Computed values

HSE06//r²SCAN+rVV10 gives the removal of one surface atom as GeCl(g) on Si₀.₅Ge₀.₅(100)(2×1) with one Cl per dimer atom (1.23 nm² cell) (remark: not checked against measurements; an upper bound; one random arrangement of the alloy) a removal energy at the easiest site found, with any ligands taken from the surface of 4.82 eV. HSE06//r²SCAN+rVV10 predicts that the removal of one surface atom as ZrF4(g) on reconstruction of the F-bearing fluorinated (1̄11) facet of m-ZrO₂, with 3.0 O removed per nm² and 2 F put in place of each (1.33 nm² cell) (remark: not checked against measurements; a rebuilt layer, which a real surface needn't reach; an upper bound) has a removal energy at the easiest site found, with any ligands taken from the surface of 1.43 eV.